In experiments on InSe (R3m), a = 4 Å (rhombohedral, X-ray diffraction) and the density is 5.53 g/cm³ (rhombohedral). At the PBE+D3(BJ) level, γ-InSe shows a lattice constant a of 4.038 Å, a unit-cell edge length c of 24.92 Å, a theoretical density of 5.487 g/cm3, a mean nearest-neighbour distance of 2.662 Å and an average layer-to-layer distance of 8.306 Å.

At the r2SCAN+D3(BJ) level, Ti_Hf in HfTaTe4 (P-3m1) (substitution level 1/4) shows a ΔE_sub of 0.38 eV.

At the PET-MAD-S 1.6 (machine-learned potential) level, AlB5P5N (P31m) shows an atomic volume of 11.8 Å³ per atom.

At the PET-OMAD-S (machine-learned potential) level, ordered Ba1.5Sr0.5Bi (Immm) (remark: without LO-TO splitting) shows a highest phonon wavenumber at q = 0 (without LO–TO splitting) of 112 cm⁻¹.